First-principles data

r2SCAN+D3(BJ) predicts that a (010) slab of monoclinic Zr2Ti3RuN6 (zirconium titanium ruthenium nitride) [C2/m] (thickness t = 4.6 Å) has an E_vac − EF of 3.20 eV.
DFT (r2SCAN) gives triclinic Sr2Ga6Al7Si (strontium gallium aluminum silicide) [P1] (intermediate defect pair) a DOS within ~0.4 eV of EF of 0.249 states/eV per atom and an energy change ΔE on forming the pair from isolated defects of -0.108 eV.
DFT (PBEsol) gives tetragonal Sr2Ca2Mg intermetallic [I4/mmm] a K0 of 17 GPa.
PBEsol+DMFT predicts that platinum-site cobalt (CoPt) in tetragonal Fe5Pt2PdNi2 intermetallic [P4/mmm] (25% Co substitution) has a largest lasting magnetic moment of any d shell in the paramagnetic regime of 2.618 Bohr magnetons and a largest equal-time local magnetic moment of any d shell of 2.813 Bohr magnetons.
HLE16 predicts that vanadium-site platinum (Pt_V) in B-vanadium(V) oxide [C2/c] (12.5% Pt substitution) has a total spin magnetic moment of the cell of 1 Bohr magnetons and a largest local spin magnetic moment μ_spin of 0.472 Bohr magnetons.
B3LYP predicts that a neutral O vacancy (4-fold site) in Li2BaMnV2O8 [P-3] (42-atom cell) has a theoretical maximum gap around the Fermi energy of 2.479 eV, a theoretical energy gap between occupied and unoccupied states of 2.479 eV, a total spin magnetic moment of the cell of 15 Bohr magnetons and a largest local spin magnetic moment μ_spin of 4.320 Bohr magnetons.
hybrid DFT (HSE06) predicts that a (010) slab of orthorhombic SrPdNiAl5 intermetallic [Imm2] (thickness t = 10.8 Å) has a DOS within ~0.2 eV of EF of 0.413 states/eV per atom.
SevenNet-l3i5 (machine-learned potential) predicts that Rb2In2SeS3 [Pm] has a K0 of 37 GPa.
DFT (PBEsol) gives the tetragonal ordered Hf0.8Ti0.2N(001) surface [I4/m] (thickness t = 8.9 Å) an E_vac − EF of 2.28 eV.
DFT (r2SCAN) gives nitrogen-site oxygen (ON) (site 3 of 3) in rhombohedral Ti4CrN5 (titanium chromium nitride) [R-3m] (6.67% O substitution) a lattice constant a of 2.991 Å, a c of 36.38 Å, an avg. dopant–NN distance (6 neighbors) of 2.216 Å and a change in average atomic volume of 0.352 %.
DFT (PBEsol) predicts that a neutral calcium-site vacancy (VCa) in orthorhombic CaMg2Rh intermetallic [Cmcm] (32-atom cell, chemical potentials of the pure elements) (remark: doubtful) has a ΔEf of 2.61 eV.
DFT (PBEsol) predicts that tetragonal La2RuNi3Si4 (lanthanum ruthenium nickel silicide) [P-4m2] has a DOS within ~0.4 eV of EF of 0.507 states/eV per atom.
DFT (r2SCAN) gives a (10-11) slab of rhombohedral La4InGa2 intermetallic [R-3m] (thickness t = 13.4 Å) a theoretical bandgap of 0.00 eV.
DFT-LDA gives MgZn4Se4Te [Imm2] an electron band mass of 0.10 m_e.
PET-OMAD-S (machine-learned potential) gives zinc-site aluminum (AlZn) in cubic LaAgZn2 intermetallic [Fm-3m] (sublattice concentration 1/16) an energy of substitution of -0.12 eV.
DFT (r2SCAN) predicts that a (110)-cut slab of La2AuCu intermetallic (approximately 8 Å thick, indexed in the unit cell of the ordered structure) has a theoretical bandgap of 0.00 eV.
r2SCAN+D3(BJ) predicts that a neutral sulfur-site vacancy (v_S) (site 6 of 8) in trigonal TaWV2S8 (tantalum tungsten vanadium sulfide) [P3m1] (36-atom cell, chemical potentials of the pure elements) (remark: doubtful: it includes the strain energy of another functional's geometry) has a ΔEf of 1.64 eV.
hybrid DFT (HSE06) predicts that a (010) slab of orthorhombic Mn2ZrWO8 (manganese zirconium tungsten oxide) [Cmmm] (thickness t = 10.5 Å) (remark: not the ground state) has a largest local spin magnetic moment μ_spin of 3.536 Bohr magnetons.
PBEsol+DMFT gives In substituting for Co in Co2FeSi [Fm-3m] (1 in 16) a largest lasting magnetic moment of any d shell in the paramagnetic regime of 2.435 Bohr magnetons and a largest equal-time local magnetic moment of any d shell of 2.659 Bohr magnetons.
DFT-LDA gives the (100) surface of Ca6ZnGa [I4/mmm] (13.1 Å film) a DOS within ~0.2 eV of EF of 0.960 states/eV per atom.
DFT (r2SCAN) gives Bi substituting for Te (next to 4 Zn) in MgCdZn2Te4 [P3m1] (1 in 16) (remark: doubtful: the moment doesn't fit the electron count, so bands are partly filled on this k-mesh) a total spin magnetic moment of the cell of 0.778 Bohr magnetons and a largest local spin magnetic moment μ_spin of 0.181 Bohr magnetons.
vdW-DF-cx predicts that neutral tantalum on the niobium site (TaNb) in tetragonal TiTa2NbC4 (titanium tantalum niobium carbide) [P4/mmm] (32-atom cell, chemical potentials of the pure elements) (remark: doubtful: it includes the strain energy of another functional's geometry) has a ΔEf of -0.12 eV.
optB86b-vdW predicts that Pt substituting for Ni in NiAlS2 [I-42d] (25% Pt) has a DOS within ~0.4 eV of EF of 0.500 states/eV per atom, a spin polarisation near the Fermi level of -44.14 %, a total spin magnetic moment of the cell of 3.391 Bohr magnetons and a largest local spin magnetic moment μ_spin of 0.796 Bohr magnetons.
DFT (r2SCAN) predicts that the (11-20) surface of SrCaNiZn [R3m] (8.3 Å film) has an average nearest-neighbor distance of 2.647 Å, a film thickness (nucleus to nucleus) of 6.450 Å and a minimum interatomic distance of 2.307 Å.
DFT (PBEsol) predicts that lanthanum-site calcium (CaLa) in rhombohedral La2CuAl6Si4 (lanthanum copper aluminum silicide) [R-3m] (sublattice concentration 1/8) has an energy of substitution of 0.59 eV.
BEEF-vdW predicts that monoclinic Pb3S2Te [C2/c] has a theoretical maximum gap around the Fermi energy of 0.739 eV and a theoretical energy gap between occupied and unoccupied states of 0.739 eV.
HSE03 gives a (10-11) slab of rhombohedral MoPd4 intermetallic [R-3m] (thickness t = 9.5 Å) (remark: doubtful) a DOS within ~0.2 eV of EF of 0.943 states/eV per atom.
r2SCAN+SOC gives a neutral rhodium interstitial (Rh_i) in tetragonal RhIn5 intermetallic [I4/mcm] (In-rich environment, 24 atoms per supercell) (remark: doubtful) a ΔEf of 0.69 eV.
DFT (r2SCAN) gives Hf10NiPd [C2/m] a volume of 20.4 Å³/atom.
DFT (r2SCAN) predicts that a neutral Hf vacancy (site 2 of 2) in Hf4ZnInN2 [P-6m2] (32-atom cell) has a DOS within ~0.4 eV of EF of 0.365 states/eV per atom.
rVV10 gives tellurium-site antimony (SbTe) in trigonal WMo2S5Te [P3m1] (sublattice concentration 1/7) (remark: doubtful: the moment doesn't fit the electron count, so bands are partly filled on this k-mesh) a theoretical energy gap between occupied and unoccupied states of 0.000 eV.
r2SCAN+SOC predicts that a (110) slab of tetragonal TaPt4 intermetallic [I4/m] (thickness t = 13.3 Å) has a DOS within ~0.2 eV of EF of 0.869 states/eV per atom.